- elementary step SiH$_{3}$CH$_{3}$* → SiH$_{2}$CH$_{3}$* + H* on the Si termination of tetragonal WSi$_{2}$(112) at 18.5 nm⁻² W precoverage, periodic surface cell of 1.24 square nanometres: rev-vdW-DF2 (remark: this method missed its lab check on clean surfaces' barriers; an adsorbed state may be short-lived; the barrier may be far too high, as the path may not begin at the reactant's lowest pose; the layer is metastable; the barrier may be far too high, as the top wasn't joined to the reactant; no saddle, as the path falls straight to the products) energy of the highest point on the proposed reaction path with respect to the isolated adsorbed products 1.73 eV
- surface reaction Si$_{2}$H$_{6}$* → SiH$_{3}$SiH$_{2}$* + H* on silicon-terminated NbSi$_{2}$(10$\bar{1}$2) precovered with 7.8 CH$_{3}$O/nm², periodic surface cell of 1.53 square nanometres: optB88-vdW//rev-vdW-DF2 (remark: the same calculation in rev-vdW-DF2 missed its lab check on clean surfaces' barriers; the surface itself rearranges; an adsorbed state may be short-lived; the barrier may be far too high, as the top wasn't joined to the reactant; no saddle, as the path falls straight to the products) energy of the highest point on the proposed reaction path with respect to the isolated adsorbed products 0.54 eV